[CCSD(T)//PBE0-D3(BJ)] gas-phase reaction GeH3(NEtMe) → GeH3(NHMe) + C2H4 (remark: not checked against measurements): reaction enthalpy at 298 K = 75.1 kJ/mol
[CCSD(T)//PBE0-D3(BJ)] the gas-phase reaction TiCl4 + H2 → TiHCl3 + HCl (remark: not checked against measurements): reaction enthalpy at 298 K = 162.2 kJ/mol
[ωB97M-V//PBE0-D3(BJ)] gas-phase reaction GeH3(vinyl) → GeH4 + C2H2 (remark: not checked against measurements): reaction enthalpy at 298 K = 158.2 kJ/mol, Gibbs energy of reaction at 298 K and 1 bar = 123 kJ/mol, Gibbs energy of reaction at 500 K and 1 bar = 99 kJ/mol, Gibbs energy of reaction at 700 K and 1 bar = 74 kJ/mol
[PBE0-D3(BJ)//ωB97X-D3(BJ)] the gas-phase insertion CrO2Cl2 + SiH2 → CrO2(SiH2Cl)Cl (remark: the same calculation in ωB97M-V missed its lab check on transition metals' reaction enthalpies; a species has a lower, rearranged form): reaction enthalpy at 298 K = -287.7 kJ/mol
[ωB97M-V//PBE0-D3(BJ)] the gas-phase reaction CH3NHCN → CH2NCN + H2 (remark: not checked against measurements): reaction enthalpy at 298 K = 129.4 kJ/mol
[PW6B95-D3(BJ)//ωB97X-D3(BJ)] the gas-phase protolysis Cu(acac)2 + HCOOH → Cu(HCOO)(acac) + Hacac, Hacac: acetylacetone (enol), acac: acetylacetonate (remark: the same calculation in ωB97M-V missed its lab check on transition metals' reaction enthalpies): reaction enthalpy at 298 K = 18.7 kJ/mol
[r2SCAN-D4//PBE0-D3(BJ)] gas-phase reaction Al(C2H5)2(CH3O) → AlH(C2H5)2 + HCHO (remark: not checked against measurements): reaction enthalpy at 298 K = 233.3 kJ/mol
[PBE0-D3(BJ)] gas-phase reaction TeH(NCO) → Te + HNCO (remark: not checked against measurements; spin-orbit coupling is treated only roughly): reaction enthalpy at 298 K = 53.9 kJ/mol, reaction entropy at 298 K and 1 bar = 107 J/(mol K)
[CCSD(T)//PBE0-D3(BJ)] gas-phase reaction MoF5 → MoF4 + F: reaction enthalpy at 298 K = 384.4 kJ/mol
[PBE0-D3(BJ)] the gas-phase reaction VBr4 + H2O → VBr3(OH) + HBr (remark: not checked against measurements): reaction enthalpy at 298 K = 16.9 kJ/mol, reaction entropy at 298 K and 1 bar = 17 J/(mol K)
[ωB97M-V//ωB97X-D3(BJ)] gas-phase silylation reaction Nb(CH3)3Cl2 + SiH4 → Nb(SiH3)(CH3)2Cl2 + CH4 (remark: not checked against measurements): reaction enthalpy at 298 K = -19.4 kJ/mol, Gibbs energy of reaction at 100 °C and 1 bar = -16.5 kJ/mol, Gibbs energy of reaction at 200 °C and 1 bar = -16.5 kJ/mol, Gibbs energy of reaction at 300 °C and 1 bar = -16.5 kJ/mol, Gibbs energy of reaction at 400 °C and 1 bar = -16.6 kJ/mol
[r2SCAN-D4//PBE0-D3(BJ)] the gas-phase reaction Y(OiPr)3 + H2O → Y(OH)(OiPr)2 + iPrOH (remark: not checked against measurements): reaction enthalpy at 298 K = 6.6 kJ/mol
[optB88-vdW//PBE0-D3(BJ)] gas-phase reaction Al(CH3O)I2 → Al(CH3O)I + I (remark: not checked against measurements): reaction enthalpy at 298 K = 310.1 kJ/mol
[PBE0-D3(BJ)] gas-phase reaction Hf(OiPr)4 → Hf(OH)(OiPr)3 + propene (remark: not checked against measurements): reaction enthalpy at 298 K = 76.8 kJ/mol, reaction entropy at 298 K and 1 bar = 193 J/(mol K)
[rev-vdW-DF2//PBE0-D3(BJ)] the gas-phase reaction Al(EtCp) → Al + EtCp (remark: not checked against measurements): reaction enthalpy at 298 K = 369.4 kJ/mol
[CCSD(T)//PBE0-D3(BJ)] gas-phase reaction HfCp2Cl2 + H2O → HfCp2Cl(OH) + HCl (remark: not checked against measurements): reaction enthalpy at 298 K = 43.5 kJ/mol
[r2SCAN-D4//ωB97X-D3(BJ)] gas-phase ligand exchange WH2Cp2 + Al(CH3)3 → WH(CH3)Cp2 + AlH(CH3)2 (remark: not checked against measurements): reaction enthalpy at 298 K = 79.8 kJ/mol
[PBE0-D3(BJ)] gas-phase reaction Rh(acac)(C2H4)2 + H2 → RhH(C2H4)2 + Hacac, acac: acetylacetonato (remark: not checked against measurements): reaction enthalpy at 298 K = 116.8 kJ/mol, reaction entropy at 298 K and 1 bar = 96 J/(mol K)
[CCSD(T)//ωB97X-D3(BJ)] the gas-phase oxidative addition Ni(CO)3 + H2O → NiH(OH)(CO)3 (remark: the same calculation in ωB97M-V missed its lab check on transition metals' reaction enthalpies; a large T1 diagnostic): reaction enthalpy at 298 K = 117.6 kJ/mol
[PBE0-D3(BJ)] gas-phase reaction In(nPr)3 → InH(nPr)2 + propene (remark: not checked against measurements): reaction enthalpy at 298 K = 100.7 kJ/mol, reaction entropy at 298 K and 1 bar = 177 J/(mol K)
[r2SCAN-D4//PBE0-D3(BJ)] gas-phase reaction GaH2(NEtMe) → GaH + HNEtMe (remark: not checked against measurements): reaction enthalpy at 298 K = 132.3 kJ/mol
[ωB97M(2)//PBE0-D3(BJ)] the gas-phase reaction NHCHCHNH → NHCHCN + H2 (remark: not checked against measurements): reaction enthalpy at 298 K = 67.3 kJ/mol
[r2SCAN-D4//PBE0-D3(BJ)] gas-phase reaction B(NEtMe)3 + NH3 → B(NH2)(NEtMe)2 + HNEtMe (remark: not checked against measurements): reaction enthalpy at 298 K = -0.9 kJ/mol
[r2SCAN-D4//ωB97X-D3(BJ)] gas-phase ligand exchange Rh(acac)(cod) + Zn(C2H5)2 → Rh(C2H5)(cod) + Zn(C2H5)(acac), acac: acetylacetonate, cod: 1,5-cyclooctadiene (remark: not checked against measurements): reaction enthalpy at 298 K = 25.6 kJ/mol
[ωB97M-V//PBE0-D3(BJ)] gas-phase reaction Ti(OtBu)4 → Ti(OH)(OtBu)3 + Me2C=CH2 (remark: not checked against measurements): reaction enthalpy at 298 K = 76.8 kJ/mol, Gibbs energy of reaction at 298 K and 1 bar = 19 kJ/mol, Gibbs energy of reaction at 500 K and 1 bar = -23 kJ/mol, Gibbs energy of reaction at 700 K and 1 bar = -66 kJ/mol
[PBE0-D3(BJ)//ωB97X-D3(BJ)] gas-phase ligand-exchange reaction Ta(CH3)3Cl2 + Al(CH3)3 → Ta(CH3)4Cl + Al(CH3)2Cl (remark: not checked against measurements): reaction enthalpy at 298 K = 25.6 kJ/mol
[PBE0-D3(BJ)//ωB97X-D3(BJ)] gas-phase protolysis MoO2Cl2 + CH3CH(CH3)OH → MoO2(CH3CH(CH3)O)Cl + HCl (remark: the same calculation in ωB97M-V missed its lab check on transition metals' reaction enthalpies): reaction enthalpy at 298 K = -2.5 kJ/mol
[ωB97M-V//PBE0-D3(BJ)] gas-phase reaction InBr3 + H2S → InBr2(SH) + HBr (remark: not checked against measurements): reaction enthalpy at 298 K = 36.9 kJ/mol, Gibbs energy of reaction at 298 K and 1 bar = 34 kJ/mol, Gibbs energy of reaction at 500 K and 1 bar = 32 kJ/mol, Gibbs energy of reaction at 700 K and 1 bar = 30 kJ/mol
[r2SCAN-D4//ωB97X-D3(BJ)] gas-phase protolysis NiCp2 + HCOOH → Ni(HCOO)Cp + CpH (remark: the same calculation in ωB97M-V missed its lab check on transition metals' reaction enthalpies): reaction enthalpy at 298 K = 43.4 kJ/mol
[ωB97M-V//ωB97X-D3(BJ)] the gas-phase protolysis PtCl2(CO)2 + CH3CH(CH3)OH → Pt(CH3CH(CH3)O)Cl(CO)2 + HCl (remark: this method missed its lab check on transition metals' reaction enthalpies): reaction enthalpy at 298 K = 73.7 kJ/mol, Gibbs energy of reaction at 100 °C and 1 bar = 85.8 kJ/mol, Gibbs energy of reaction at 200 °C and 1 bar = 89.5 kJ/mol, Gibbs energy of reaction at 300 °C and 1 bar = 93.3 kJ/mol, Gibbs energy of reaction at 400 °C and 1 bar = 97.0 kJ/mol
[CCSD(T)//ωB97X-D3(BJ)] SiH4 + HCl → SiH3Cl + H2 (gas-phase protonolysis): reaction enthalpy at 298 K = -72.7 kJ/mol
[ωB97M(2)//PBE0-D3(BJ)] gas-phase reaction Ru(hfac)2(CO)2 + H2 → RuH(hfac)(CO)2 + Hhfac, hfac: hexafluoroacetylacetonato (remark: not checked against measurements): reaction enthalpy at 298 K = 84.7 kJ/mol